Computed values

a free-standing (111) film of 6 cation layers cut from polar orthorhombic (Pca21) HfO2 (polar axis c, with 1 × (OH⁻ added on the positive face and H⁺ added on the negative face), doped with 2 La for Hf and 1 O vacancy per 45 Å² cell, dopants in the outermost cation layer at the polarization's positive face) was studied in r2SCAN+rVV10 (remark: not checked against measurements; sensitive to the arrangement of H), where its change in vacuum-level offset upon doping (positive-polarization face minus negative-polarization face) equals -1.37 eV.
Rh(acac)(CO)2 adsorbed on Rh(211) precovered with 5.6 CH3 per nm² (1.78 nm² cell, acac: acetylacetonate) was studied in rev-vdW-DF2 (remark: this method missed its lab check on clean surfaces; an adsorbed state may be short-lived), where its adsorption energy difference from the bare surface (positive if weaker) equals 1.78 eV.